Simulation summary

An O atom (bonded to 2 In and 1 Ga; 3.30 Å from the defect) at an O vacancy (charge 0; the missing O was bonded to 1 In, 2 Ga and 1 Zn; nearest metals Ga at 1.5 Å, Zn at 1.7 Å, Ga at 2.4 Å, In at 2.5 Å and In at 3.5 Å) in amorphous InGaZnO4 quenched at 270 K/ps was studied in HSE06 on r2SCAN geometries (remark: such values missed their lab check; a learned potential made the glass), where its oxygen-17 quadrupolar coupling C_Q equals 5.44 MHz.
gaseous GaMe(NSi2H6) (name: (disilylamido)(methyl)gallium) was studied in ωB97M-V//ωB97X-D3(BJ) (remark: not checked against measurements), where its adiabatic IE equals 6.22 eV.
gaseous RuHF3⁺ (doublet, cation of: trifluorohydridoruthenium) was studied in B2GP-PLYP-D3(BJ)//ωB97X-D3(BJ), where its quartet–doublet electronic energy gap (E_Q − E_D) equals 0.46 eV.
Within TASK, a near-interface O vacancy with incorporated H in the HfO2/Si(001) stack (0.3 Å into the amorphous HfO2 from interface 1, the upper (001) face of Si against HfO2) (remark: one site in one model; the passivant doesn't stay bonded at the defect; includes a wider rearrangement of the stack; its depth differs with its charge; the same calculation in HSE06 missed its lab check) is found to have a trap energy E_T − E_V for the +3/+1 transition, referenced to the Si valence band of 0.66 eV.
Within harmonic transition-state theory on RPBE//rev-vdW-DF2, *RuO2 → *RuO + *O on Ru(0001) predosed with iodine to 5.9 atoms nm⁻² (1.02 nm² of surface per periodic cell) (remark: the barrier may be too high, as the path starts above the reactants' lowest state; any barrier to entering the layer is left out) is found to have a log10(reaction probability per collision from the gas) at 300 °C, site blocking by the layer ignored of 0.0.
Within rev-vdW-DF2, CH2CHCHCHCHCHCC_ads on copper (111) (remark: this method missed its lab check) is found to have a ΔE_form (ref. CH4(g) and H2(g)) of 10.34 eV.
Within r2SCAN+rVV10, the reaction Ru(tmm)(CO)3 → C7H5O3Ru* + H* (by C-H scission; Ru(tmm)(CO)3 = tricarbonyl(trimethylenemethane)ruthenium) at a full inhibitor layer of trimethoxy(propyl)silane (bound by Si(nPr)(OMe)3 → SiC5H13O2* + CH2O* + ½ H2; 2.0 per nm²) on bare W(110) (1.48 nm² cell) (remark: not checked against measurements; an unconfirmed saddle; the inhibitors move aside, over an unknown barrier) is found to have an apparent activation energy relative to the separated reactants of 1.35 eV, an energy barrier with respect to the adsorbed state of 2.03 eV and an increase in TS energy caused by the inhibitor, relative to the uninhibited surface, each at its best site of 7.13 eV.
a free-standing (001) film of 6 cation layers cut from monoclinic (P21/c) HfO2 (with 1 HF taken up on each face per 26 Å² cell) was studied in r2SCAN+rVV10 (remark: not checked against measurements), where its surface energy (mean of both faces, relative to the crystal and free HF at 0 K) equals 0.4 J m⁻², its E_form from bulk monoclinic P21/c and free molecular HF at 0 K equals 97.5 meV per cation and its adsorption energy per HF relative to the bare film (negative if favorable) equals -2.761 eV.
The band of the Ge-B stretch of BH2 bonded to two Ge (mixed with the skeletal bend at GeH bonded to B, Ge and two Si; the higher in wavenumber of 2 such; one mode per cell) at the reacting site after the step BH3(g) + H* → BH2* + H2(g) (at a surface Ge atom next to Ge) on H-capped (001) face of silicon with 2×1 periodicity (cell covering 2.4 square nanometres) was studied in rev-vdW-DF2 (remark: not checked against measurements; the product may have lower forms), where its absolute IR intensity A per cell (E-field perpendicular to the surface) equals 0.3 km/mol.
Within r2SCAN+rVV10, Mg/Ti co-substituted wurtzite GaN with cation-site fractions of 4.17% Mg and 4.17% Ti (zero pressure, one Ga44Mg2Ti2N48 SQS) is found to have a mean Bader charge on Ga atoms of 1.66 e, a mean Bader charge on Mg atoms of 1.70 e, a mean Bader charge on Ti atoms of 2.05 e and a mean Bader charge on N atoms of -1.68 e.
Within LAK on r2SCAN geometries, an O atom (bonded to 1 In, 1 Ga and 1 Zn; 3.38 Å from the defect) at an O vacancy (charge 0; the missing O was bonded to 1 In and 3 Zn; nearest metals In at 1.2 Å, Zn at 2.0 Å, Zn at 2.4 Å, Zn at 2.8 Å and Zn at 3.3 Å) in amorphous InGaZnO_x (In/Ga/Zn molar ratio 3/1/1) (remark: such values missed their lab check; a learned potential made the glass) is found to have an oxygen-17 quadrupolar coupling C_Q of 4.11 MHz.
Within DFT-PBEsol, the migration of a substitutional Mo impurity atom into a neighboring V_Ta in Ta (Im-3m, No. 229) (jump vector (0.5, 0.5, 0.5) in fractional coordinates, jump length 2.86 Å) (remark: not checked against measurements) is found to have a migration energy E_m of 0.91 eV.
Within DFT-HSE06, a regular Si-Si bond with added 2 H near the interface of nitrided SiO2 on Si(001) (1.2 Å from interface 1 on the Si side) (remark: one site in one model) is found to have a net spin moment, q = +1 of 1 Bohr magnetons and a maximum Hirshfeld spin moment on a single atom (Si), charge state +1 of 0.44 Bohr magnetons.
Within scalar-relativistic Hartree-Fock, an isolated pair of neutral H and W atoms (lowest electronic state found, relative to the separate atoms) (remark: not checked against measurements; lacks spin-orbit coupling, which matters here) is found to have an energy relative to the separated atoms at R = 1 Å of 9.609 eV, an energy relative to the separated atoms at R = 1.1 Å of 5.321 eV, an energy relative to the separated atoms at R = 1.2 Å of 2.501 eV, an energy relative to the separated atoms at R = 1.3 Å of 0.660 eV and an energy relative to the separated atoms at R = 1.4 Å of -0.509 eV.
the product complex of the gas-phase ligand exchange VOCl3 + BH3 → VH(O)Cl2 + BH2Cl (singlet) was studied in PW6B95-D3(BJ)//ωB97X-D3(BJ) (remark: not checked against measurements), where its ΔH(298 K) relative to separated reactants equals -66.9 kJ/mol.
Within r2SCAN ΔSCF on r2SCAN+rVV10 geometries, a surface N atom (bonded to 2 Si; 0.2 Å below the surface's top heavy atom; one of 9 alike) of adsorbate-free β-Si3N4(0001) (remark: its lab check passed, but had no case like this; the surface is metastable, as it has a lower form) is found to have a N 1s CEBE (vs. vacuum, calibrated to one measured line) of 401.74 eV, a N 1s binding energy shift relative to the substrate peak of -0.90 eV, a N 1s initial-state shift vs. the substrate line of -0.76 eV and a ΔBE_final(N 1s) vs. substrate peak of -0.14 eV.